compound	system	method	result
α-cristobalite SiO2(101) with 4.9 single silanols per nm²	band of the O-H stretch of weakly hydrogen-bonded OH bonded to Si (one mode per cell) at the reacting site before the step O-H* + RuCp2 → O-Ru(C5H5)* + CpH, 1.6 nm² cell	r2SCAN+rVV10	average bond length for the stretching mode 0.968 Å; k∥ (Cartesian, interatomic, along the bond) 47.1 eV/Å²; HB length (H...O) 2.30 Å
otherwise clean Si(001)-2×1	band of the Ge-H stretch of GeH bonded to Ge and two Si (one mode per cell) at the reacting site before the step Cl* + H* → HCl(g) (at the two atoms of one dimer (Ge-Cl and Ge-H)), 2.4 nm² cell	rev-vdW-DF2	average bond length for the stretching mode 1.549 Å